First-principles data

PBE0-D3(BJ)/SMD//B3LYP-D4 with 12 explicit outer waters run on aqueous equilibrium [MoO(OH)4]⁻ + Cl⁻ + H⁺ ⇌ [MoOCl(OH)3(H2O)]⁻ (remark: not checked against measurements, and ωB97M-V/SMD's mean absolute error on binding constants is 1.8 log units) finished: log10 of the equilibrium constant at 25 °C = -0.4
binary-encounter-Bethe (BEB) theory on Hartree-Fock orbitals with an ωB97M-V threshold run on gaseous GaMe2(CH2Ph), name: (benzyl)dimethylgallium (remark: not checked against measurements) finished: electron-impact ionization rate coefficient (Maxwellian electrons, kT = 2 eV) = 9e-16 m³/s, electron-impact ionization rate coefficient (Maxwellian electrons, kT = 3 eV) = 6e-15 m³/s, electron-impact ionization rate coefficient (Maxwellian electrons, kT = 5 eV) = 3.4e-14 m³/s, electron-impact ionization rate coefficient (Maxwellian electrons, kT = 10 eV) = 1.7e-13 m³/s
r2SCAN with a full core hole run on a-InGaZnO4 (cooling rate 3 K/ps), O atom (neighbours Ga at 1.83 Å (which has 4 O), Zn at 1.93 Å (5 O), In at 2.05 Å (5 O)), quenched sample no. 3, free of defects, convolved with a 1 eV broadening function, energies calibrated on the observed peak of ZnO (remark: such values missed their lab check; a learned potential made the glass) finished: onset of the O K-edge absorption (where the cross-section reaches 0.25 Mb) = 532.13 eV, centroid of the O K-edge absorption (over 528 to 548 eV) = 538.38 eV, peak energy of the O K-edge absorption (1st of 3 peaks) = 535.5 eV, peak energy of the O K-edge absorption (2nd of 3 peaks) = 542.1 eV, peak energy of the O K-edge absorption (3rd of 3 peaks) = 545.5 eV
rev-vdW-DF2 run on amorphous SiO2 with a surface OH density of 4.1 nm⁻², band of the rock of CH3 bonded to Si (2 modes per cell) at the reacting site after the step O-H* + SiMe2(NMe2)2 → O-SiMe(NMe2)2* + CH4, 1.5 nm² supercell (remark: not checked against measurements; one small patch, and a learned potential made the glass; the product may have lower forms) finished: infrared intensity (per cell, field normal to the surface) = 13 km/mol
DFT-r2SCAN run on wurtzite ZnO in P63mc, No. 186, Be dopant on a Zn site, zero net charge finished: on-site force constant of Be (softest direction) = 10.6 eV/Å², on-site force constant of Be (intermediate direction) = 10.6 eV/Å², on-site force constant of Be (stiffest direction) = 11.1 eV/Å²
scalar-relativistic ωB97M-V run on an isolated pair of neutral O and Cd atoms, lowest electronic state found, relative to the separate atoms (remark: not checked against measurements) finished: interaction energy (0.2 Å apart) = 7261.0 eV, interaction energy (0.25 Å apart) = 4495.9 eV, interaction energy (0.3 Å apart) = 2935.2 eV, interaction energy (0.35 Å apart) = 2017.4 eV, interaction energy (0.4 Å apart) = 1446.6 eV, interaction energy (0.45 Å apart) = 1060.2 eV
r2SCAN-D4//PBE0-D3(BJ) run on the gas-phase reaction Si5H12 + NH3 → Si(SiH3)3(NH2) + SiH4 (remark: not checked against measurements; the barrier from the reactants' complex may be much higher) finished: activation enthalpy at 298 K (one step, from separated reactants) = 156.6 kJ/mol
DFT-r2SCAN run on cubic Ta in Im-3m, No. 229, S_Ta at the unstable stacking fault along the 1/2[1-11] slip path on (110) (remark: not checked against measurements; a lower structure may be missing) finished: segregation energy (on the site nearest the fault plane, negative if bound) = -0.801 eV, change in the fault energy per 1% of sites (estimated for a dilute random solution) = -28.3 mJ/m²
r2SCAN+rVV10 with PBEsol's Born charges and ε∞ run on Be-doped rock-salt MgO (4 Be replacing Mg in 16 formula units), one quasi-random cell, (001) film at 0% biaxial strain, space group P1, pseudocubic axes a ≤ b, single domain at 0 K and fixed strain (remark: not checked against measurements; r2SCAN+rVV10 misses the rise in permittivity seen in real (Be,Mg)O films) finished: permittivity between fields of ±1 MV/cm (normal to the film) = 9.91, polarization induced by 1 MV/cm (normal to the film, in the stiffer sense) = 0.79 μC/cm², energy density stored at 1 MV/cm (normal to the film, in the stiffer sense) = 0.39 J/cm³
DFT-HSE06 run on monoclinic HfO2 in P21/c, Y on Hf's site, charge +1, spin 1, about C1 symmetry, nucleus: O with 3 Hf at 2.04 to 2.16 Å, 2.7 Å from the atom with the most spin (remark: a lower, rearranged state exists) finished: net p spin on the atom (in its PAW sphere) = 0.066 electrons
r2SCAN+rVV10//rev-vdW-DF2 run on dissociation of adsorbed CH3C(CH)N into adsorbed CH3C(C)N and H on Co(0001) (remark: not checked against measurements) finished: reaction energy (each species adsorbed separately) = 0.29 eV
transition-state theory on RPBE with PBEsol's prefactor run on Cu monomer on Ru(0001) with a quarter of the first-layer atoms replaced by Cr (remark: not checked against measurements; the added element's arrangement is assumed) finished: rate per path of hopping in the easiest direction (25 °C) = 2.4e+09 s⁻¹, rate per path of hopping in the easiest direction (100 °C) = 9.1e+09 s⁻¹, rate per path of hopping in the easiest direction (250 °C) = 4.3e+10 s⁻¹
DFT-r2SCAN run on Ta at a Σ = 11 (332)[1-10] symmetric tilt GB in body-centred cubic Mo, 0.93 nm² per solute atom (remark: only its sign was checked against measurements) finished: Rice-Wang change in the work of separation per solute atom (negative if embrittling) (solute at its most stable site on either fracture surface) = 0.11 eV, change in the work of separation per area (solute at its most stable site on either fracture surface) = 0.02 J/m²
LAK on r2SCAN geometries run on amorphous In-Ga-Zn oxide (In:Ga:Zn = 2:1:1), In atom (bonded to 5 O; 3.45 Å from the defect) at interstitial H (charge -1; as H on metal; nearest metals In at 1.8 Å, Ga at 2.4 Å, In at 2.6 Å, In at 3.2 Å and Zn at 3.4 Å) (remark: such values missed their lab check, which had only other elements; a learned potential made the glass; usually not the lowest form at this charge; includes a lasting rearrangement of the glass) finished: quadrupole coupling C_Q of ¹¹⁵In = -137 MHz
HISS run on beta-Si3N4, Sc dopant on a Si site, spin state with total moment 1 μB for defect charge 0 and 0 μB for defect charge -1 finished: mass-weighted displacement ΔQ between the charge states (0/-1) = 1.19 amu^½ Å, largest displacement of an atom between the charge states (0/-1) = 0.11 Å
a mean-field microkinetic model on r2SCAN+rVV10//rev-vdW-DF2 (worse than guessing on published processes) run on Rh growth on Rh(111) by thermal ALD with sequential exposures to Rh(hexafluoroacetylacetonate)(CO)2 and CH3CH(CH3)OH, doses: 10 Pa for 2 s then 100 Pa for 10 s, with 5 s purges, hfac: hexafluoroacetylacetonate (remark: this model missed its lab check; the model has no sink for the precursor's carbon, so any that stays limits growth; the slab's lower magnetic state isn't used; no growth of Rh, with solid C favoured; that may be false, as this functional puts deposition too far uphill) finished: net Rh growth per cycle (100 °C) = 0.00 atoms/nm², net Rh growth per cycle (200 °C) = 0.00 atoms/nm²
CCSD(T)//ωB97X-D3(BJ) run on electron-induced heterolytic cleavage SnFBr2 → SnFBr⁺ + Br⁻ in the gas phase (remark: not checked against measurements) finished: thermochemical threshold energy at 0 K = 8.11 eV
r2SCAN on HSE06 geometries run on wurtzite AlN in P63mc, C on N's site next to a vacancy of N, charge +1, spin 1/2, about Cs symmetry, nucleus: Al with 4 N at 1.89 Å, 3.13 Å from the atom with the most spin finished: quadrupole coupling eQVzz/h of ²⁷Al = -0.85 MHz, net spin on the atom (in its Voronoi cell) = 0.003 electrons
scalar-relativistic r2SCAN run on isolated Be⁰–Pd⁰ atom pair, lowest-energy state found, ratio of the interatomic potential to the unscreened nuclear repulsion (remark: not checked against measurements) finished: screening function (0.4 Å apart) = 0.112, screening function (0.45 Å apart) = 0.0906, screening function (0.5 Å apart) = 0.0744, screening function (0.6 Å apart) = 0.0517, screening function (0.7 Å apart) = 0.0361, screening function (0.8 Å apart) = 0.0248
r2SCAN-D4//ωB97X-D3(BJ) run on the gas-phase dissociation Mo(NtBu)(OH) → Mo(NtBu) + OH (remark: not checked against measurements; a ground state's spin is unsure) finished: bond dissociation energy at 0 K = 5.40 eV
DFT-r2SCAN run on orthorhombic Mo2C in Pbcn, No. 60, interstitial Cu atom finished: Bader charge of Cu = -0.37 e, magnetic moment of Cu = 0.0 μB, relaxation volume = 12.1 Å³, shortest Cu-C distance = 2.30 Å, shortest Cu-Mo distance = 2.34 Å
PBEsol on r2SCAN geometries run on cubic TiN in Fm-3m, No. 225, Pt dopant on a Ti site (remark: not checked against measurements) finished: solution energy (against bulk Pt and bulk Ti) = 7.60 eV
r2SCAN+rVV10 run on unsupported 8-cation-layer (111) slab cleaved from ferroelectric o-ZrO2 (Pca21), polar axis along c, in-plane lattice parameters relaxed, areas refer to the as-cut cell, clean surfaces (remark: the same calculation in HSE06 missed its lab check; the k-mesh can miss a band edge) finished: ionisation energy (from the bulk band edge, polarization's positive face) = 6.06 eV, ionisation energy (from the bulk band edge, polarization's negative face) = 8.77 eV
TASK on r2SCAN geometries run on Si (Fd-3m) doped with 1.56 at.% substitutional Tl (7.7×10²⁰ cm⁻³), neutral dopants in a periodic supercell, undoped r2SCAN lattice parameters, without SOC (remark: not checked against measurements) finished: shift of the valence band edge on doping (aligned at the host's cores) = 0.252 eV, spectral weight kept by the valence band edge = 80 %, share of the valence band edge on Tl = 9.8 %, shift of the conduction band edge on doping (aligned at the host's cores) = 0.052 eV, spectral weight kept by the conduction band edge = 97 %, share of the conduction band edge on Tl = 1.8 %